Calculated properties

harmonic transition-state theory on RPBE//rev-vdW-DF2 run on reaction Rh(acac)(cod)* → Rh(cyclo[CH2CH2CHCHCH2CHCHCH])(acac)* + H* on Rh(211) precovered with 7.9 NH per nm², 1.78 nm² cell, acac: acetylacetonate, cod: 1,5-cyclooctadiene (remark: the surface itself rearranges; may be too fast, as any rise to the separated fragments isn't counted; the reactant is unbound in this method, so this means little) finished: 200 °C forward rate constant, log10(k/s⁻¹) = -4.1, 300 °C forward rate constant, log10(k/s⁻¹) = -1.2, 400 °C forward rate constant, log10(k/s⁻¹) = 0.9
rev-vdW-DF2//r2SCAN+rVV10 run on bare bixbyite Y2O3(111), reaction YCl3(en)* + 3 H* (on O) → Y vacancy holding 3 H + YCl3(en)(g) (en = ethylenediamine) at a top Y atom (originally bonded to 5 O), 1.94 nm² cell (remark: not checked against measurements; a state may be metastable) finished: etch product desorption energy = 5.60 eV
r2SCAN run on 2H-WSe2 [P63/mmc], P on Se's site next to Re on W's site, 2H polytype, at the measured lattice, charge 0, Cs symmetry, local vibrational mode: the 2nd highest of 3 finished: mode kinetic energy fraction on the defect P = 0.88, kinetic energy fraction of the mode localized on the larger contributor of the 2 W neighbors at 2.43 Å from the defect P = 0.06, squared amplitude of the normalised mass-weighted eigenvector on a W atom 2.43 Å from the defect P, smaller of 2 such values = 0.04, tilt of the defect P atom's oscillation direction away from the c-axis = 87 deg
r2SCAN run on Ti-for-Si substitution at the (011) twin boundary of MnP-structure NiSi, 3.01 solute atoms per nm² (remark: the solute's site lies off the boundary plane; the solute changed the boundary's structure) finished: shortest Ti-Ni contact = 2.42 Å, shortest Ti-Si contact = 2.73 Å, q_Bader(Ti solute) = 1.46 e, change in grain boundary normal expansion with respect to the clean boundary = 0.19 Å
rev-vdW-DF2 run on bare (111)-oriented Ir, band of the bend of OH bonded to two Ir (2 modes per cell) at the reacting site before the step OH* → O* + H* (earlier: OH is adsorbed alone), 1.0 nm² cell (remark: such values missed their lab check in r2SCAN+rVV10) finished: intensity-weighted ⟨ν̃_harm⟩ = 728 cm⁻¹
HSE06 on r2SCAN geometries run on amorphous Ga-Zn-O with Ga:Zn = 2:1, O atom (bonded to 3 Ga; 3.12 Å from the defect) at an O vacancy with one H 2.8 Å away (charge -1; as H on metal; the missing O was bonded to 2 Ga and 1 Zn; the metals nearest to the vacant site are Ga at 1.5 Å, Ga at 1.5 Å, Zn at 2.6 Å, Ga at 3.5 Å and Zn at 3.5 Å) (remark: such values missed their lab check; a learned potential made the glass; metals trap two of the electrons) finished: nuclear quadrupole coupling constant C_Q of ¹⁷O = 6.31 MHz
rev-vdW-DF2 run on clean wz-ZnO(10-10) surface, ordered monolayer of the phosphonic acid C11H26NO3P (R-PO(OH)2 → RPO3H* + H*, R = 11-aminoundecyl, H* on a surface anion), 3.98 molecules per nm², 2 per cell (remark: not checked against measurements; a proton has passed between the heads, so the equation gives their average form) finished: energy of reaction per attached molecule starting from the unfunctionalised substrate and the gas (negative if downhill) = -3.81 eV, area-normalized reaction energy with respect to the uncoated substrate and the vapor (negative values favorable) = -15.2 eV/nm²
r2SCAN with semicore states run on amorphous In-Zn-O with In:Zn = 5:1, Zn atom (bonded to 4 O at 1.90 to 2.11 Å), defect-free, quenched sample 6 (remark: such values missed their lab check; a learned potential made the glass) finished: QCC C_Q for Zn-67 = 23.5 MHz
G0W0@r2SCAN + r2SCAN relaxation energies run on zircon-type HfSiO4, copper dopant on a hafnium site (remark: less sure for a partly filled d or f shell; an unsure finite-size correction; the host's gap may be too narrow; a doubtful quasiparticle; not converged with the cell's size; not checked against measurements) finished: E(-3/-2) - E_VBM = 6.70 eV
HSE06 on r2SCAN geometries run on amorphous In-Ga-Zn-O (In:Ga:Zn = 2:3:1), O atom (bonded to 2 In and 1 Ga; 3.70 Å from the defect) at an O vacancy with one H 2.5 Å away (charge -1; as H on metal; the missing O was bonded to 2 Ga and 1 Zn; the metals nearest to the vacant site are Ga at 1.4 Å, Zn at 1.6 Å, Ga at 2.9 Å, Ga at 3.4 Å and Zn at 3.4 Å) (remark: such values missed their lab check; a learned potential made the glass; metals trap two of the electrons, and in HSE06 such forms are almost never as stable as charge +1) finished: nuclear quadrupole coupling constant C_Q of ¹⁷O = 5.42 MHz
G0W0@ωB97X-D3(BJ)//ωB97X-D3(BJ) run on gaseous Hguan, name: N,N'-diisopropyl-N'',N''-dimethylguanidine (remark: not checked against measurements) finished: vertical ionization energy from occupied level 21 (counted from the HOMO, degenerate levels as one) = 21.7 eV, vertical ionization energy from occupied level 22 (counted from the HOMO, degenerate levels as one) = 22.1 eV, vertical ionization energy from occupied level 23 (counted from the HOMO, degenerate levels as one) = 22.7 eV, vertical ionization energy from occupied level 24 (counted from the HOMO, degenerate levels as one) = 24.0 eV, vertical ionization energy from occupied level 25 (counted from the HOMO, degenerate levels as one) = 24.7 eV, vertical ionization energy from occupied level 26 (counted from the HOMO, degenerate levels as one) = 27.0 eV
HSE06 run on polar orthorhombic (Pca21) HfO2 with Mg on 3.12% of the cation sites and Nb on 6.25% of the cation sites, stress-free, one quasi-random Hf29Nb2MgO64 cell, single domain, axis 1 the long one and 3 along the polarization as counted from fluorite (remark: not checked against measurements) finished: elastic stiffness constant C44 = 95 GPa, elastic stiffness constant C55 = 85 GPa, elastic stiffness constant C66 = 128 GPa
HSE06 run on monoclinic ZrO2, carbon dopant on an oxygen site adjacent to a scandium dopant on a zirconium site, charge +1, spin 1, on the O site with 3 Zr at a mean 2.09 Å, about C1 symmetry, nucleus: Sc with 6 O at 2.03 to 2.22 Å and 1 C at 2.37 Å, part of the defect, 2.37 Å from the atom with the most spin finished: atomic spin population (Voronoi partitioning) = 0.077 electrons, Np↑ − Np↓ in the atom's PAW sphere = 0.009 electrons, integrated d spin density inside the atomic PAW sphere = 0.062 electrons
rev-vdW-DF2 run on hydroxylated α-cristobalite SiO2(101) (single silanols, 4.9 OH/nm²), band of the antisymmetric C-H stretch of CH3 bonded to O (2 modes per cell) at the reacting site after the step O-H* + Hf(MeCp)2Me(OMe) → O-Hf(MeCp)Me(OMe)* + MeCpH, 1.6 nm² cell (remark: not checked against measurements; the product may have lower forms) finished: IIR per cell (E ⊥ surface) = 15 km/mol
rev-vdW-DF2 run on adsorbed oxygen atom on a molybdenum (321) surface already bearing 1.8 acetylacetonate groups per square nanometer, 1.67 nm² cell, acac: acetylacetonate (remark: this method missed its lab check on clean surfaces; the layer has a lower arrangement that the search missed) finished: reaction energy of formation from gaseous H2O and gaseous H2 = -1.92 eV
PBEsol run on wurtzite BeO doped with 8.33% Mg on the cation sites, stress-free, one quasi-random Be44Mg4O48 cell, uniform polarization reversal through the layered hexagonal structure (remark: not checked against measurements) finished: activation barrier for ferroelectric switching = 270.5 meV per formula unit, relative energy of the reversed state (initial state = 0, dopants not redistributed) = 0.3 meV per formula unit
ωB97X-D3(BJ) run on oxidative addition reaction Mo(C6H6)(CO)2 + H2O → MoH(C6H6)(OH)(CO)2 in the gas phase (remark: the path may end in a higher isomer of the product) finished: q_Hirshfeld(Mo) in the product = 0.36 e
RPBE//rev-vdW-DF2 run on reaction AlH(Cp)* → AlH* + (Cp)* on Al-terminated D023-ZrAl3(110) (remark: this method puts whole depositions too far uphill) finished: ΔrE for separately adsorbed species = 0.18 eV
LAK with a full core hole on r2SCAN geometries run on amorphous In-Ga oxide (In:Ga = 1:5), O atom (neighbours Ga at 1.87 Å (which has 4 O), Ga at 1.93 Å (4 O), Ga at 1.95 Å (5 O); 2.26 Å from the defect) at an O vacancy (charge 0; the missing O was bonded to 1 In and 2 Ga; nearest metals Ga at 1.6 Å, Ga at 2.1 Å, In at 2.2 Å, Ga at 3.0 Å and Ga at 3.3 Å), 1 eV broadening, energy scale calibrated to ZnO's measured peak (remark: such values missed their lab check; a learned potential made the glass) finished: photon energy at which the O K-edge absorption cross section first reaches 0.25 Mb = 532.40 eV, spectral centroid Ec of the oxygen K-edge absorption in the range 528 to 548 eV = 538.95 eV, O K-edge XANES peak energy (peak 1 of 3) = 534.6 eV, O K-edge photoabsorption peak location (no. 2 of 3) = 540.2 eV, energy position of peak 3 of 3 in the O K-edge absorption spectrum = 542.7 eV
HSE06 on r2SCAN geometries run on amorphous In-Ga-Zn-O (In:Ga:Zn = 1:3:6), Zn atom (bonded to 4 O; 3.38 Å from the defect) at interstitial H (charge -1; as a hydroxyl; nearest metals Zn at 2.4 Å, Ga at 2.4 Å, Ga at 2.6 Å, Ga at 2.8 Å and Zn at 3.1 Å) (remark: such values missed their lab check; a learned potential made the glass; metals trap two of the electrons, and in HSE06 such forms are almost never as stable as charge +1) finished: QCC C_Q for Zn-67 = -28.1 MHz
TASK on r2SCAN geometries run on 4H-SiC (P63mc) with a substitutional Se concentration of 3.0×10²¹/cm³ (6.25% of C lattice sites), periodic array of neutral dopants, site beside 4 Si (hexagonal), at the undoped r2SCAN lattice, site symmetry 3m, no spin-orbit coupling (remark: not checked against measurements; the structure may be peculiar to so small a cell; another form is close in energy, and other methods may prefer it) finished: computed centre of gravity of the impurity band in the band gap above the top of the valence band = 1.05 eV, computed bottom of the impurity band in the band gap, measured from the valence band maximum = 0.00 eV, computed upper edge of the dopant-induced band in the gap with respect to the valence-band maximum = 1.64 eV, electron filling of the in-gap dopant band = 100 %, Se character of the in-gap impurity band = 9 %, weight on the first coordination shell of Se of the impurity band (IB) within the bandgap = 36 %
rev-vdW-DF2//r2SCAN+rVV10 run on (10-10) surface of GaN, capped with one NH2 per top-layer Ga and one H per top-layer N, after uptake of 4.1 HCl per nm², 0.99 nm² cell finished: change in the vacuum level from the unmodified surface, with potentials aligned deep in the slab = 2.38 eV
r2SCAN + Kubo-Greenwood on PBEsol geometries run on amorphous Ru72Al18N10, melt-quenched, atoms at rest (remark: this method missed its lab check on glasses; a learned potential made the glass) finished: zero-temperature resistivity = 138 μΩ-cm
HSE06 on r2SCAN geometries run on amorphous In-Ga oxide (In:Ga = 1:2), In atom (neighbours O at 2.06, 2.10, 2.14, 2.18 and 2.28 Å; nearest metal Ga at 3.06 Å; 3.8 Å from the defect) at an O vacancy holding one H (charge 0; as H on metal; the missing O was bonded to 4 In; nearest metals In at 2.0 Å, In at 2.3 Å, In at 2.4 Å, Ga at 3.4 Å and Ga at 3.6 Å) (remark: not checked against measurements; a learned potential made the glass; it may ionize in a larger cell; this method's Ga and In couplings were 30 to 70% too small in two measured radicals; the isotropic part lacks core polarization; this form is never the stable one in HSE06) finished: isotropic part of the ¹¹⁵In hyperfine tensor = 372 MHz, smallest-magnitude principal value of the ¹¹⁵In hyperfine tensor = 371 MHz, intermediate-magnitude principal value of the ¹¹⁵In hyperfine tensor = 371 MHz, principal value of A(¹¹⁵In) with the largest magnitude = 374 MHz
ωB97M-V/C-PCM//B3LYP-D4 run on HF-mediated Si-Si bond rupture of SiH2(NH2)-SiH3 in aqueous solution, a cluster model of SRN (silicon-rich nitride), 3 further explicit waters, etchant at 1 mol/L, an alternative to the lowest path found, associative path (remark: this method missed its lab check; rough, as a constrained structure stands in for a saddle) finished: ΔG‡ at 25 °C (maximum rise in G from the reactants or any prior minimum) = 111.2 kJ/mol
r2SCAN run on Os [P6_3/mmc], Ru substituting for Os at the I2 intrinsic stacking fault on (0001) finished: Bader charge of Ru at the site nearest the fault plane = 0.10 e, dNN(Ru), site closest to fault plane = 2.671 Å, net atomic charge of Ru from Bader analysis, far from the fault = 0.11 e, Ru nearest-neighbour distance far from the fault plane = 2.673 Å, relaxation volume at a bulk-like site far from the fault plane = -0.5 Å^3
HSE06 run on cubic BAs [F-43m], Ba on B's site (remark: not checked against measurements) finished: E(-1/0) - E_VBM = 0.98 eV, E_CBM - E(-1/0) = 0.85 eV
optB88-vdW//rev-vdW-DF2 run on splitting of chemisorbed CH3NH into adsorbed CH2NH and a hydrogen adatom on Al-terminated NiAl(100) (remark: not checked against measurements) finished: ΔrE for separately adsorbed species = -0.22 eV
r2SCAN+rVV10 on rescaled rev-vdW-DF2 geometries run on Zn-doped Cu(100) (one substitutional dopant, site 3.6 Å below the surface) (remark: the same calculation in rev-vdW-DF2 missed its lab check on pure metals) finished: formation energy of substitutional Zn on the Cu site (referenced to the elemental solids) = -0.26 eV, E_segr from a like site at 5.4 Å depth to this site (negative if exothermic) = 0.00 eV
HSE06 run on 4H-SiC, magnesium dopant on a silicon site adjacent to a native carbon interstitial, 4H polytype, charge +1, spin 1/2, on the quasi-cubic site of Si, about Cs symmetry, nucleus: C with 4 Si at 1.88 to 1.89 Å, 4.14 Å from the atom with the most spin finished: ¹³C hyperfine A-tensor eigenvalue closest to zero = 16.6 MHz, ¹³C hyperfine tensor eigenvalue with the second-largest absolute value = 16.9 MHz, largest-magnitude principal component of the carbon-13 HFC tensor = 26.8 MHz, core spin-polarisation contribution to the ¹³C Fermi contact term = -3.25 MHz
HSE06 on r2SCAN geometries run on Si0.5Ge0.5(100)-(2×1), with one H on each dimer atom, then modified (added HCl: 0.8 per nm²), recoil ejection of SiCl from the surface, kick along the outward normal to the group SiCl as a whole, which has 1 Si-Si and 2 Si-Ge bonds to the surface and whose Si lies 1.93 Å below the highest atom, 1.22 nm² cell at 0 K (remark: not checked against measurements) finished: frozen-fragment dissociation energy for loss of neutral SiCl = 6.11 eV
r2SCAN+rVV10 run on SiH(NMe2)3 adsorbed on bare monoclinic HfO2(001), coverage 0.95 per nm², intact (remark: the surface is metastable, as it has a lower form; at best metastable, as a reacted form is lower in r2SCAN+rVV10; a bond of the surface opens) finished: closest bonding distance of adsorbate N to surface Hf = 2.19 Å, closest bonding distance of adsorbate Si to surface O = 1.71 Å, largest Δd(Si-N) on adsorption = 0.293 Å, largest Δd(C-N) on adsorption = 0.034 Å, largest Δd(C-H) on adsorption = -0.010 Å